Simulation summary

1. Pt7Ni in Fm-3m, -1% uniaxial strain along [111]: EAM (force field) average volume per atom 14.4 Å^3/atom
2. Ge2Te3 in P-31m, +1.5% uniaxial strain along [0001]: rev-vdW-DF2 average volume per atom 29.8 Å^3/atom
3. FeSi4O4 in Cmmm: r2SCAN+rVV10 average volume per atom 11.6 Å^3/atom
4. ZrTi2Si2 in P4/mbm: DFT (PBEsol) average volume per atom 15.9 Å^3/atom
5. Al4ZrGeS10 in Amm2, -0.5% biaxial strain in the (100) plane: PET-OMAD-S (machine-learned potential) average volume per atom 20.3 Å^3/atom
6. ZrSn3S7Se in R3m: MACE-MPA-0 (machine-learned potential) average volume per atom 24.7 Å^3/atom
7. CuGaSi2O6 in R3, +2% biaxial strain in the (0001) plane: HSE06 hybrid DFT average volume per atom 9.1 Å^3/atom
8. Zr2Ni4GaSb in P-3m1, -1% uniaxial strain along [1-100]: HSE06 hybrid DFT average volume per atom 15.0 Å^3/atom
9. Pt5Cu in Cmmm: r2SCAN meta-GGA average volume per atom 14.7 Å^3/atom
10. TaCoPtAl5 in Pmm2: r2SCAN+rVV10 average volume per atom 14.3 Å^3/atom
11. NbMo3Se6Te2 in P3m1, -1.6% biaxial strain in the (0001) plane: r2SCAN+D3(BJ) average volume per atom 21.5 Å^3/atom
12. Mg4CuGa in I422, at 6 GPa: WC average volume per atom 17.3 Å^3/atom
13. ordered Cd0.2Zn0.8Se in I-4m2: HSE06 hybrid DFT average volume per atom 24.2 Å^3/atom
14. Bi2S2Se in Pnnm: r2SCAN meta-GGA average volume per atom 30.1 Å^3/atom
15. RbLi2InF6 in R-3: DFT (PBEsol) average volume per atom 15.8 Å^3/atom
16. MnCo2Ga3 in P4/mmm: DFT (PBEsol) average volume per atom 11.9 Å^3/atom